First-principles data

According to AM05, antiperovskite Sr3SnO (Pm-3m) has a V/N of 27 Å^3/atom.
According to mBEEF, Cr₄CP₃ (C2, monoclinic) (remark: doubtful: it includes the strain energy of another functional's geometry) has a formation energy from the elements of 0.2 eV atom⁻¹.
At the mBEEF level, Ta2Se (P4/nmm) shows a D(E) averaged from about 0.4 eV below to about 0.4 eV above EF of 0.545 states/eV per atom.
At the r2SCAN meta-GGA level, the Au₅Ag₄Ge(110) surface (P4/mmm, tetragonal) (film thickness 8.2 Å) shows a surface energy per unit area of 1.0 J m⁻².
According to r2SCAN meta-GGA, the V₅Ge(100) surface (Cmmm, orthorhombic) (film thickness 6.2 Å) has a work function of 4.9 eV.
At the r2SCAN meta-GGA level, PdPtSi₂ (Pmn2₁, orthorhombic) shows a mass density of 9.951 g/cm^3, an average nearest-neighbour interatomic distance of 2.422 angstrom, a unit-cell edge length a of 3.562 angstrom, a lattice parameter b of 5.575 angstrom, a unit cell dimension c of 6.011 angstrom and an average distance between Pt and its 10 nearest neighbours of 2.667 angstrom.
According to DFT (PBEsol), the (11-20) surface of CaZnPH (R-3m) (4.0 Å film) has a surface energy per unit area of 0.8 J m⁻².
According to HSE06 hybrid DFT, neutral antisite Nb on the Ti sublattice (Nb_Ti) in TiNbAu (P4/nmm, tetragonal) (24 atoms per supercell) has a D(E) averaged from about 0.4 eV below to about 0.4 eV above EF of 0.702 states/eV per atom.
At the r2SCAN meta-GGA level, a Mn atom occupying a Zn lattice site (Mn_Zn) (12-fold site) in Ti₃Zn₃N (Fd3̄m, cubic) (substituted fraction x = 1/12) shows a D(E) averaged from about 0.4 eV below to about 0.4 eV above EF of 0.584 states/eV per atom, a spin polarization P close to the Fermi level of 3.14 %, a total magnetization of the cell of 3.72 μB and a maximum spin magnetic moment on a single atom of 3.427 μB.
At the DFT (PBEsol) level, neutral antisite Ni on the Fe sublattice (Ni_Fe) (next to 1 Co and 11 Ni) in Fe₄CoNi₁₁ (C2/m, monoclinic) (48 atoms per supercell) shows a D(E) averaged from about 0.4 eV below to about 0.4 eV above EF of 0.892 states/eV per atom, a spin polarization P close to the Fermi level of -56.61 %, a total magnetization of the cell of 56.66 μB and a maximum spin magnetic moment on a single atom of 2.862 μB.
At the HSE06 hybrid DFT level, the (100) surface of Ag2AsSe3 (Imm2) (9.1 Å film) shows a VBM depth below vacuum of 5.9 eV.
According to r2SCAN meta-GGA, the RuPtNi₃Al₅(110) surface (P4mm, tetragonal) (film thickness 6.3 Å) has a calculated bandgap energy of 0.0 eV.
According to BLYP, the TaTiSi₂(112̄0) surface (R3̄m, rhombohedral) (film thickness 3.6 Å) has a work function of 3.9 eV.
According to PET-OMat-S+D3(BJ) (machine-learned potential), a Cd atom occupying a Zn lattice site (Cd_Zn) (site 5 of 5) in Mg₂Zn₅S₇ (R3m, rhombohedral) (substituted fraction x = 1/15) has an energy of substitution of 0.4 eV.
At the PBEsol+DMFT level, Cr substituting for Mn in MnPt3 (P63/mmc) (25% Cr) shows a maximum dynamically screened moment of a d shell in the paramagnetic state of 3.895 μB and a maximum short-time (τ = 0) d-shell moment of 4.011 μB.
According to r2SCAN+SOC, an As atom occupying a Si lattice site (As_Si) (5-fold site) in Ba₂Au₄AgSi₃ (C222, orthorhombic) (substituted fraction x = 1/9) has a D(E) averaged from about 0.4 eV below to about 0.4 eV above EF of 0.351 states/eV per atom.
At the HISS level, the NiAgCu₂(112̄0) surface (R3m, rhombohedral) (film thickness 3.9 Å) (remark: doubtful) shows a work function of 4.1 eV.
At the rMS-RPBEl level, Nb₃WV₂C₆ (Pm, monoclinic) shows a D(E) averaged from about 0.4 eV below to about 0.4 eV above EF of 0.433 states/eV per atom.
At the DFT-LDA level, the (010) surface of Ti3C2N (Immm) (8.5 Å film) shows a work function of 4.1 eV.
According to r2SCAN meta-GGA, neutral antisite Ta on the Nb sublattice (Ta_Nb) (6-fold site) in TaNbN₂ (P321, trigonal) (36-atom supercell, referenced to the pure elements) has a defect formation energy of 0.0 eV.
According to DFT (PBEsol), Hf₆GaP₂ (P6̄2m, hexagonal) has a formation energy from the elements of -0.8 eV atom⁻¹.
According to MS0, a slab model of the (100) surface of CuAsSe₂ (roughly 8 angstroms thick, using the ordered phase's crystallographic axes, outermost arsenic atoms replaced by phosphorus) has an electron affinity χ of 4.7 eV.
At the HSE06 hybrid DFT level, Zn substituting for Sn in NbNiSn (P63/mmc) (1 in 12) shows an energy of substitution of 0.4 eV.
At the DFT (PBEsol) level, an As atom occupying a Te lattice site (As_Te) in CsNaHgTe₂ (C2/m, monoclinic) (substituted fraction x = 1/12) shows a total magnetization of the cell of 1 μB and a maximum spin magnetic moment on a single atom of 0.386 μB.
According to DFT (PBEsol), the (10-10) surface of NbFe3Ga2 (P-3m1) (7.1 Å film) has a calculated bandgap energy of 0.0 eV.
At the DFT (PBEsol) level, the (101) surface of V3Cr2Ru (P4/mmm) (8.3 Å film) shows a D(E) averaged from about 0.2 eV below to about 0.2 eV above EF of 0.918 states/eV per atom.
According to r2SCAN meta-GGA, Cs₂RbI₃ (Immm, orthorhombic) has a directionally averaged hole effective mass (harmonic mean) of 1.332 mₑ.
At the vdW-DF-cx level, La₂Pd₂SiAs (P6̄m2, hexagonal) (remark: doubtful: it includes the strain energy of another functional's geometry) shows a formation energy from the elements of -1.1 eV atom⁻¹.
According to DFT (PBEsol), the Ba₄IrCuZn₂(112̄0) surface (P6̄m2, hexagonal) (film thickness 6.6 Å) has a surface energy per unit area of 0.6 J m⁻².
According to r2SCAN meta-GGA, the (111) facet of tantalum dihydride (TaH₂) (Fm3̄m, cubic) (film thickness 15.6 Å) has a surface energy per unit area of 1.1 J m⁻².
According to r2SCAN meta-GGA, the Ta₂Pd(001) surface (Fmmm, orthorhombic) (film thickness 12.8 Å) has a surface energy per unit area of 3.5 J m⁻².
At the MS0 level, BaCaGa₆SiGe (Amm2, orthorhombic) shows a D(E) averaged from about 0.4 eV below to about 0.4 eV above EF of 0.249 states/eV per atom.